DFT results

rhombohedral KLiNb2Se6 (R3, #146); SevenNet-0 (machine-learned potential); formation energy: -0.90 eV atom⁻¹